First-principles data

fluorinated (-111) surface of monoclinic HfO2 with 18.3 F atoms per nm², C atom (bonded to 3 H and Al; one of 2 alike) of intact adsorbed AlMe3, coverage = 0.76/nm2 by r2SCAN on r2SCAN+rVV10 geometries (remark: the surface is metastable, as it has a lower form; partly dissociated, with a bond stretched by over 18%; at best metastable, as a reacted form is lower; a bond of the surface opens) → Bader charge of C (ground state) -0.77 e, Bader charge of C (with the core hole, counting its charge) -1.39 e, adsorbate's gain of Bader electrons with the core hole (which overstates the charge transfer) 0.12